Computed values

NiSi2 (R-3m), biaxially strained by -2% in the (111) plane; r2SCAN meta-GGA; density of states within about 0.4 eV of the Fermi level 0.271 states/eV per atom
ordered Ba0.75Ca0.25 (P63/mmc), neutral carbon interstitial, 24 atoms per supercell; DFT (PBE); density of states within about 0.4 eV of the Fermi level 1.663 states/eV per atom
MgGePb2N4 (I-4), indium atom occupying a germanium lattice site, site fraction 1/4; DFT-LDA; density of states within about 0.4 eV of the Fermi level 0.240 states/eV per atom
NbWS3Se (P3m1), molybdenum atom occupying a niobium lattice site, site fraction 1/4; PW91 (remark: doubtful); density of states within about 0.4 eV of the Fermi level 0.324 states/eV per atom
GaBSb2 (P3m1), silicon atom occupying a boron lattice site (site 1 of 2), site fraction 1/18; DFT (PBEsol); density of states within about 0.4 eV of the Fermi level 0.130 states/eV per atom
WGeSi (I4mm), gallium atom occupying a germanium lattice site, site fraction 1/9; rev-vdW-DF2; density of states within about 0.4 eV of the Fermi level 0.215 states/eV per atom
SnCuPF (P4/mmm), neutral vacancy on the phosphorus sublattice, 32 atoms per supercell; r2SCAN meta-GGA; density of states within about 0.4 eV of the Fermi level 0.156 states/eV per atom
Nb2W2S7Se (P3m1), neutral vacancy on the sulfur sublattice (site 4 of 7), 36 atoms per supercell; DFT-LDA (remark: doubtful: the average over energy may be far from the value at the Fermi level itself, and can even change the other way); density of states within about 0.4 eV of the Fermi level 0.399 states/eV per atom
rocksalt HfC; DFT-LDA (remark: doubtful); density of states within about 0.4 eV of the Fermi level 0.142 states/eV per atom
IrPt (R-3m), neutral vacancy on the iridium sublattice, 32 atoms per supercell; r2SCAN meta-GGA; density of states within about 0.4 eV of the Fermi level 1.265 states/eV per atom
spinel Tm2CdS4; DFT-LDA (remark: doubtful); density of states within about 0.4 eV of the Fermi level 2.084 states/eV per atom; spin polarisation near the Fermi level -90.81 %
Fe3CoB2 (Fmm2), +1.6% biaxial strain in the (010) plane, {110} in the parent tetragonal cell; DFT-LDA; density of states within about 0.4 eV of the Fermi level 0.895 states/eV per atom; spin polarisation near the Fermi level -10.46 %; largest spin moment on one atom 1.600 μB